DFT results

MGGAC run on VNiP (P-62m), substitutional arsenic impurity at the phosphorus site (3-fold site), 1 of 9 replaced finished: density of states within about 0.4 eV of the Fermi level = 0.846 states/eV per atom
DFT (PBEsol) run on Co3PtPd (R3m) finished: density of states within about 0.4 eV of the Fermi level = 1.060 states/eV per atom, spin polarisation near the Fermi level = -62.90 %, largest spin moment on one atom = 1.904 μB